Computed values

N_i in an amorphous-Al₂O₃ stack bounded by Mo(110) electrodes, with 6.2 more O atoms per nm², at interface 1, 6.8 Å from the electrode's outer plane, in amorphous Al₂O₃, 8.9×10¹³ per cm² by DFT-r2SCAN (remark: one site in one model) => minimum bond length at the N atom (N–Al bond) 1.790 Å